## B2Hf2In [#65], in the Ti2InB2 lattice
hybrid DFT (HSE06) results
density of states within about 0.2 eV of the Fermi level: 0.225 states/eV per atom

## BaCdPt4 [#216], in the BaPt4In lattice
r2SCAN+SOC results
density of states within about 0.2 eV of the Fermi level: 0.747 states/eV per atom

## CFe2Ga [#12]
DFT (LDA) results
remark: not the ground state
density of states within about 0.2 eV of the Fermi level: 0.872 states/eV per atom
mean Fermi velocity: 1.577 10⁵ m/s
spin polarisation near the Fermi level: -38.64 %
largest spin moment on one atom: 0.914 μB

## NZnZr2 [#166]
r2SCAN+D3(BJ)-ATM results
density of states within about 0.2 eV of the Fermi level: 0.465 states/eV per atom
mean Fermi velocity: 3.988 10⁵ m/s